First-principles data

Fe2CoPt (P4/mmm) / r2SCAN / nearest neighbours (Fe–Co) 2.46 Å / nearest neighbours (Fe–Pt) 2.66 Å
BaFe(AsO4)2 (C2, monoclinic) / r²SCAN+U / nearest neighbours (As–O) 1.67 Å / nearest neighbours (Fe–O) 2.00 Å / nearest neighbours (Ba–O) 2.81 Å